Calculated properties

loss of one H atom from adsorbed HCOOH to the Ru(0001) surface, leaving COOH* and H*, at a CH2CHCH2 precoverage of 2.9 per nm², in-plane cell area 1.02 nm² by optB88-vdW//rev-vdW-DF2 (remark: the same calculation in rev-vdW-DF2 missed its lab check on clean surfaces' barriers) => forward activation barrier from the adsorbed reactant 0.60 eV, activation barrier for the back reaction starting from separately adsorbed products 1.11 eV, ΔETS relative to the clean surface (gas-phase reference for both) 0.23 eV
the reaction (CH3)3CNH2* → (CH3)3CNH* + H* on Mo(110) precovered with 1.1 PhMe per nm², 1.75 nm² cell by optB88-vdW//rev-vdW-DF2 (remark: the same calculation in rev-vdW-DF2 missed its lab check on clean surfaces' barriers) => forward activation barrier from the adsorbed reactant 0.72 eV
bond scission of adsorbed CH3CHCH2 that gives CH3CHCH* and H* on rhodium (100) by optB88-vdW//rev-vdW-DF2 (remark: the same calculation in rev-vdW-DF2 missed its lab check) => forward activation barrier from the adsorbed reactant 0.47 eV, ETS − E(gas-phase reactant) -0.94 eV
Al(N(CH3)2)F2* → AlF2* + N(CH3)2* on the Al-terminated NiAl(100) surface by r2SCAN+rVV10//rev-vdW-DF2 (remark: the same calculation in rev-vdW-DF2 missed its lab check) => forward activation barrier from the adsorbed reactant 1.00 eV, ETS − E(gas-phase reactant) -2.38 eV